Calculated properties

Crystal	Space group	Method	Remark	Result
SrFeInO4	R3m, #160	r2SCAN+U	-	highest magnetic moment on any atom 3.66 Bohr magnetons; saturation magnetic polarisation Js 0.00 T; energetic preference for ferromagnetism over the lowest-lying alternative ordering -77 meV per magnetic atom
Li2PdTe2	P-3m1	r2SCAN+rVV10	-	highest magnetic moment on any atom 0.72 Bohr magnetons; saturation magnetic polarisation Js 0.00 T; energetic preference for ferromagnetism over the lowest-lying alternative ordering -81 meV per magnetic atom
FeWCl6	P2	r2SCAN+U+rVV10	the magnetic order is undecided	highest magnetic moment on any atom 3.60 Bohr magnetons; saturation magnetic polarisation Js 0.13 T
CaLa3Co3C3	Imm2, #44	r²SCAN	-	highest magnetic moment on any atom 1.48 Bohr magnetons; saturation magnetic polarisation Js 0.00 T; magnitude of the spin polarization at the Fermi level 2 %; energetic preference for ferromagnetism over the lowest-lying alternative ordering -85.4 meV per magnetic atom
GdScS3	Pnma, #62	GGA-PBE	-	highest magnetic moment on any atom 6.89 Bohr magnetons; saturation magnetic polarisation Js 0.00 T; energetic preference for ferromagnetism over the lowest-lying alternative ordering -1 meV per magnetic atom
Rb2AgHgF6	I4/m	r²SCAN	-	highest magnetic moment on any atom 0.54 Bohr magnetons; saturation magnetic polarisation Js 0.07 T; energetic preference for ferromagnetism over the lowest-lying alternative ordering 1 meV per magnetic atom
NiFe2F6	P42/mnm	r2SCAN+U	-	highest magnetic moment on any atom 3.46 Bohr magnetons; saturation magnetic polarisation Js 0.00 T; energetic preference for ferromagnetism over the lowest-lying alternative ordering -19 meV per magnetic atom
Rb2NaIrO5	Fmm2, #42	r²SCAN	-	highest magnetic moment on any atom 0.59 Bohr magnetons; saturation magnetic polarisation Js 0.00 T; energetic preference for ferromagnetism over the lowest-lying alternative ordering -15.7 meV per magnetic atom
TlBi2O4Br	P4/nmm, #129	r2SCAN+rVV10	the magnetic order is undecided	highest magnetic moment on any atom 0.07 Bohr magnetons; saturation magnetic polarisation Js 0.01 T; magnitude of the spin polarization at the Fermi level 54 %; energetic preference for ferromagnetism over the lowest-lying alternative ordering 0.0 meV per magnetic atom
Bi2VO5	Cmc21	r2SCAN+U+rVV10	the magnetic order is undecided	highest magnetic moment on any atom 0.68 Bohr magnetons; saturation magnetic polarisation Js 0.11 T; energetic preference for ferromagnetism over the lowest-lying alternative ordering 0.0 meV per magnetic atom
MnZrCl6	R-3, #148	r2SCAN+U	-	highest magnetic moment on any atom 4.50 Bohr magnetons; saturation magnetic polarisation Js 0.00 T; energetic preference for ferromagnetism over the lowest-lying alternative ordering -2 meV per magnetic atom
TlFeCrF6	I-4m2	r2SCAN+U	-	highest magnetic moment on any atom 3.47 Bohr magnetons; saturation magnetic polarisation Js 0.62 T; energetic preference for ferromagnetism over the lowest-lying alternative ordering 4 meV per magnetic atom